{"formula": "amorphous InGaZnO4", "case": "O atom (bonded to 1 In and 2 Ga; 3.67 Å from the defect) at an O vacancy (charge +2; the missing O was bonded to 1 In, 2 Ga and 1 Zn; nearest metals Ga at 2.3 Å, In at 2.4 Å, Ga at 2.5 Å, Ga at 2.8 Å and Zn at 2.9 Å)", "xc": "r2SCAN meta-GGA", "remark": "not checked against measurements; a learned potential made the glass; without the cell's charged background, about 0.2 eV higher per unit of positive charge; with the core hole its sign may differ", "initial-state O 1s core-level shift (CLS) from the mean O binding energy in the defect-free film [eV]": 0.53, "initial-state O 1s core-level binding energy shift relative to the same atom in the defect-free structure [eV]": 0.02}